r2SCAN+rVV10 run on Al/arsenene (adatom on a free-standing β-phase monolayer) (remark: depends on the cell's size; not checked against measurements) finished: binding energy of the free neutral atom to the sheet (positive if bound) = 1.69 eV
rev-vdW-DF2 run on adatom of Al on free-standing puckered monolayer SnS (remark: not checked against measurements) finished: binding energy of the free neutral atom to the sheet (positive if bound) = 1.72 eV
r2SCAN+rVV10 run on free-standing 2H-MoSe₂ monolayer with an adsorbed Sc atom (remark: the same atoms are lower as another defect; not checked against measurements) finished: binding energy of the free neutral atom to the sheet (positive if bound) = 2.02 eV
HSE run on Ti_i (within the layer) in free-standing single-layer TiS₃ (remark: depends on the cell's size; the same atoms are lower as another defect; not checked against measurements) finished: binding energy of the free neutral atom to the sheet (positive if bound) = 4.45 eV
r2SCAN+rVV10 run on F adatom on freestanding monolayer 2H-WS₂ under 4% biaxial tensile strain (remark: not checked against measurements) finished: binding energy of the free neutral atom to the sheet (positive if bound) = 1.37 eV